DFT results

Task: estimate the DFT-r2SCAN result for the Ba-Pt-Cu compound BaPt$_2$Cu$_3$ in P6/mmm, no. 191.
Answer: magnitude of e²qQ/h at the Cu site 34.8 MHz and highest NQR transition frequency for Cu 17.5 MHz

Task: estimate the DFT-HSE06 result for RbGdZnTe3 in Cmcm.
Answer: calculated E$_{gap}$ 2.1 eV

Q: What does r²SCAN+rVV10 give for the rubidium silver zinc bromide RbAg$_2$Zn$_2$Br$_7$ in R32, no. 155?
A: The n(Br 4p) per atom summed over filled states is 5.6 and the centre of gravity of the occupied Br 4p states with respect to the top of the valence band is -1.76 eV.

Task: estimate the DFT-r2SCAN result for the Zn-Ga-Al compound Zn$_5$Ga$_2$Al in Pbam, no. 55.
Answer: average volume per atom 15 Å^3/atom